Computed values

Formula & Space group & System & Theory & Remark & Result \\
\hline
Ag8Ge & - & (100) film, about 9 Å thick & GGA-PBEsol & - & electronic DOS in a window of about ±0.2 eV centered on the Fermi energy 0.276 states/eV per atom \\
Zr-Ru-Fe compound Zr5RuFe4 & P4/mmm & - & MS0 & - & electronic DOS in a window of about ±0.2 eV centered on the Fermi energy 0.211 states/eV per atom; maximum atom-resolved spin moment 0.002 μB \\
tetraberyllium boride (Be4B) & P4/nmm & (100) surface plane, d_slab = 10.0 Å & HISS & - & electronic DOS in a window of about ±0.2 eV centered on the Fermi energy 0.095 states/eV per atom \\
Au-In-Sn compound Au3In5Sn & Imm2 & (010) surface plane, d_slab = 13.9 Å & r²SCAN & - & electronic DOS in a window of about ±0.2 eV centered on the Fermi energy 0.384 states/eV per atom \\
Mo-Ru-Co compound MoRu2Co & P-6m2 & (11-20) surface plane, d_slab = 5.4 Å & r²SCAN & - & electronic DOS in a window of about ±0.2 eV centered on the Fermi energy 0.932 states/eV per atom; spin polarisation near the Fermi level -16.03 %; maximum atom-resolved spin moment 2.196 μB \\
Ta-Pt compound TaPt2 & I4/mmm & (001) surface plane, d_slab = 16.8 Å & r²SCAN & - & electronic DOS in a window of about ±0.2 eV centered on the Fermi energy 0.461 states/eV per atom \\
TbScGe & - & (001) film, about 8 Å thick & GGA-PBEsol & doubtful & electronic DOS in a window of about ±0.2 eV centered on the Fermi energy 3.156 states/eV per atom \\
Sr2N2Cl & C2/c & (010) surface, 4.1 Å film & r²SCAN & - & electronic DOS in a window of about ±0.2 eV centered on the Fermi energy 0.435 states/eV per atom \\
Mn-Au-Ag compound MnAuAg & I4mm & (110) surface plane, d_slab = 7.1 Å & HSE06 & - & electronic DOS in a window of about ±0.2 eV centered on the Fermi energy 0.319 states/eV per atom; spin polarisation near the Fermi level -2.81 %; maximum atom-resolved spin moment 4.602 μB \\
Mo-Ru-Al compound MoRuAl4 & Cmmm & (010) surface plane, d_slab = 4.2 Å & GGA-PBEsol & - & electronic DOS in a window of about ±0.2 eV centered on the Fermi energy 0.165 states/eV per atom \\
ZrCrB (zirconium chromium boride) & P4/nmm & (001) surface plane, d_slab = 20.1 Å & r²SCAN & - & electronic DOS in a window of about ±0.2 eV centered on the Fermi energy 0.549 states/eV per atom \\
SrLaO4 (strontium lanthanum oxide) & Cm & (010) surface plane, d_slab = 8.1 Å & r²SCAN & - & electronic DOS in a window of about ±0.2 eV centered on the Fermi energy 1.134 states/eV per atom \\